DFT results

Crystal, Symmetry, Functional, Result
Rb2CO3, P21/c, r²SCAN, hole mass 5° off the a-axis 7.2 mₑ; hole effective mass along b 15 mₑ
Co6 La12 Pt1, Im-3, r²SCAN, ΔH_f -0.1 eV atom⁻¹
Ca2 Cl8 Co1 Pb1, P2/m, r²SCAN+U+rVV10, ΔH_f -1.9 eV atom⁻¹
Ga2 In5 Mg1, I4/mmm, r²SCAN, spectral extent of optical hyperbolicity 0.00 eV; mean imaginary dielectric constant ε₂ due to interband transitions at wavelengths of 800 to 2500 nm 67
Fe1 Li1 O6 Pu1, P42nm, r²SCAN+U, "occupation n_3d per Fe atom 5.6; iron 3d band centre (filled states only, valence band top at zero) -5.46 eV; occupation n_6d per Pu atom 1.6; plutonium 6d band centre (filled states only, valence band top at zero) -3.77 eV; occupation n_5f per Pu atom 4.7; plutonium 5f band centre (filled states only, valence band top at zero) -2.19 eV"
BaLaCoNbO6, P1, r²SCAN+U, modulus of rigidity (G) 63.7 GPa; elastic modulus 167 GPa; Poisson's coefficient ν 0.31; ρ 6.58 g/cm^3; bulk modulus 146 GPa; universal anisotropic index 0.28
Ag3Au4Ge, I4/mmm, r²SCAN, perceptual lightness L* 87; color coordinate a* -2; yellowness (b*) 5; metric chroma C*_ab 6
Gd3 O7 U1, P-1, r²SCAN+U, net magnetization 0.7 μB/atom
Mg5 Pt6 Y1, P2/m, r²SCAN, modulus of rigidity (G) 55.9 GPa; elastic modulus 147 GPa; Poisson's coefficient ν 0.31; ρ 11.6 g/cm^3; bulk modulus 131 GPa; universal anisotropic index 0.50
Au2 Sb1 Sn2, Cc, r²SCAN+rVV10, ρλ figure of merit along the worst transport axis 22.6 ×10⁻¹⁶ Ω m²
Cu8 In1 Sc3, P3m1, r²SCAN, occupation n_3d per Sc atom 1.9; centroid of the occupied Sc 3d PDOS (E_F = 0) -2.18 eV; occupation n_3d per Cu atom 9.7; centroid of the occupied Cu 3d PDOS (E_F = 0) -3.33 eV; occupation n_5s per In atom 1.3; centroid of the occupied In 5s PDOS (E_F = 0) -6.31 eV
Cl2 Hf1 I2, P2/c, r²SCAN+rVV10, mean atoms-in-molecules (AIM) charge on Hf 2.26 e; mean atoms-in-molecules (AIM) charge on I -0.46 e; mean atoms-in-molecules (AIM) charge on Cl -0.67 e
Cr1 Ga1 Se3, Pnma, r²SCAN, C44 19.1 GPa; C55 28.7 GPa; C66 18.8 GPa
Mg1 Mn2 O4, I41/a, r²SCAN+U, mean Bader basin volume V_Bader of Mg 5.3 Å³; mean Bader basin volume V_Bader of Mn 7.8 Å³; mean Bader basin volume V_Bader of O 13.7 Å³
Al1 B2 Co1 Fe1, Amm2, r²SCAN, atomic volume 9 Å³/atom
As1 Ba2 N1 Ni1, P4/mmm, r²SCAN, occupation n_4p per As atom 4.4; centroid of the occupied As 4p PDOS (E_F = 0) -1.50 eV; occupation n_2p per N atom 4.4; centroid of the occupied N 2p PDOS (E_F = 0) -3.76 eV
Cr3 Si1 Ti2, R-3m, r²SCAN, interband contribution to ε_2 at 3 eV 21; interband contribution to ε_2 at 5 eV 10
Ra2Cu2CmNbO8, P4/mmm, r²SCAN, ΔH_f -2.5 eV atom⁻¹
YAlH6, R-3m, r²SCAN, effective mass of holes in the a–b plane 0.93 mₑ; hole effective mass along the c axis 0.31 mₑ
As1 La1 Te1 Y1, R3m, r²SCAN+rVV10, occupation n_5d per La atom 2.1; occupation n_4f per La atom 0.2; centroid of the occupied La 4f PDOS (E_F = 0) -2.31 eV; occupation n_4d per Y atom 2.0; occupation n_4s per As atom 1.5; centroid of the occupied As 4s PDOS (E_F = 0) -10.96 eV
Cr5 Ir1, P4/mmm, r²SCAN, perceptual lightness L* 80; color coordinate a* -1; yellowness (b*) 1; metric chroma C*_ab 1
Ba4 Na1 O12 Sb3, Im-3m, r²SCAN, bulk modulus 120 GPa
Ag1 Br6 K4, P4/mnc, r²SCAN+rVV10, electric field gradient V_zz at K -1.27 ×10²¹ V/m²; potassium electric field gradient (EFG) asymmetry parameter 0.39; K quadrupolar coupling magnitude 1.86 MHz; highest K NQR frequency 0.952 MHz; electric field gradient V_zz at Ag 5.41 ×10²¹ V/m²; silver electric field gradient (EFG) asymmetry parameter 0.00
LaTiIr2Zn, I-4m2, r²SCAN, occupation n_5d per Ir atom 8.2; centroid of the occupied Ir 5d PDOS (E_F = 0) -2.87 eV; occupation n_3d per Zn atom 9.9; centroid of the occupied Zn 3d PDOS (E_F = 0) -7.16 eV